Calculated properties

Q: What does PET-OMat-S (machine-learned potential) give for GaAl2AsSb2 (Cm)?
A: The E_form is -0.2 eV atom⁻¹.

Q: What does r²SCAN give for a (100) slab of Ir₃Co (approximately 8 Å thick, with Rh on the outermost Co sites)?
A: The calculated energy band gap is 0.0 eV.